First-principles data

gas-phase reaction SiH3I → SiH2I + H; optB88-vdW//PBE0-D3(BJ) (remark: not checked against measurements); 298 K enthalpy of reaction: 362.5 kJ/mol
amorphous oxide with a metal composition of In:Ga:Zn = 2:2:1, O atom (bonded to 1 In and 2 Ga; to 2 In and 1 Ga without the defect; 3.07 Å from the defect) at interstitial H (charge -1; as a hydroxyl; nearest metals Ga at 2.5 Å, In at 2.7 Å, Ga at 3.2 Å, In at 3.2 Å and Ga at 3.5 Å); LAK on r²SCAN geometries (remark: such values missed their lab check; a learned potential made the glass; it may ionize in a larger cell; metals trap two of the electrons, and in HSE06 such forms are almost never as stable as charge +1; includes a lasting rearrangement of the glass); ¹⁷O NMR quadrupolar coupling parameter C_Q: 3.96 MHz
amorphous InGaZnO4 of low density (4.75 g/cm³), In atom (bonded to 5 O at 2.04 to 2.20 Å), defect-free, quenched sample 6; r²SCAN with semicore states (remark: such values missed their lab check, which had only other elements; a learned potential made the glass); ¹¹⁵In quadrupolar coupling constant C_Q: -173 MHz
the aqueous cleavage of the Ge-H bond of GeH(GeH3)2-H (a cluster model of germanium) by water (helped by HF), 3 further explicit waters, etchant at 1 mol/L, direct path with no adduct; LC-ωPBE-D3(BJ)/SMD//B3LYP-D4 (remark: this method missed its lab check); free energy of the pre-reaction complex with respect to the isolated reactants at 25 °C: 23.7 kJ/mol; activation free energy ΔG‡ for Ge–H scission with Ge–O bond formation and H transfer at 25 °C (referenced to infinitely separated reactants): 155.6 kJ/mol; ΔGPC relative to isolated reactants (T = 25 °C): 22.9 kJ/mol
Si, Si_i center, charge -1, C2v symmetry, local vibrational mode: the only one, mainly a stretch of Si-Si; PBEsol at r²SCAN's lattice; harmonic mode frequency ω (64-site supercell, Brillouin zone sampled at one point): 527 cm-1
free pair of neutral sodium and gallium atoms, lowest unrestricted SCF solution located; scalar-relativistic LDA (remark: unlike r2SCAN's); excess of α over β electrons at an interatomic distance of 0.7 Å: 2; excess of α over β electrons at an interatomic distance of 2.6 Å: 0.00
CH3C(CH3)OH(ads) on W(110); r²SCAN+rVV10//rev-vdW-DF2 (remark: the same calculation in rev-vdW-DF2 missed its lab check); E_f [CH4(g)/H2O(g)/H2(g) reference]: 1.61 eV
OH adlayer on Si-terminated NiSi2(111), in-plane cell area 1.15 nm²; rev-vdW-DF2 (remark: not checked against measurements; the surface itself rearranges; may be far too high, as forms that rebuild the surface were set aside); E_f per adsorbate at 13.0 nm⁻² (average, referenced to H2O(g) and H2(g)): -0.99 eV; E_f per adsorbate at 15.6 nm⁻² (average, referenced to H2O(g) and H2(g)): -0.89 eV
OH⁺ + S + 2e⁻ fragmentation channel of gas-phase S(OH) under electron ionization; ωB97M-V//ωB97X-D3(BJ) (remark: not checked against measurements); thermochemical threshold at 0 K: 16.35 eV
aqueous cleavage of the Si-O bond of Si(CH=CH2)(OH)2-OSiH3 (a cluster model of a low-k film or a silane's monolayer) by HF2⁻, with 3 extra explicit water molecules and 1 M etchant, via an associative route; LC-ωPBE-D3(BJ)/SMD//B3LYP-D4 (remark: this method missed its lab check); Gibbs free energy barrier at 25 °C (largest rise from the reactants or any preceding minimum): 57.3 kJ/mol; log10(k_Eyring/s⁻¹) per bond at 25 °C with 1 mol/L etchant: 2.8
[AsO3(OH)]²⁻ dissolved in water, tetrahedral coordination, spin singlet; ωB97M-V/SMD//B3LYP-D4 with no outer waters; As–oxo Wiberg bond index: 1.01; bond order between arsenic and coordinated OH⁻ from Wiberg analysis: 0.61
InN, Ge_In center, q = +1, w/o free-carrier scattering, directional avg.; r²SCAN + T-matrix and Boltzmann transport (remark: this method missed its lab check on dopants that give free carriers; the defect's scattering is probably a little low); critical defect density nc for a 10% loss of lattice thermal conductivity (LTC) at 300 K: 8.4e+18 per cm³; critical defect density nc for a 50% loss of lattice thermal conductivity (LTC) at 300 K: 1.7e+20 per cm³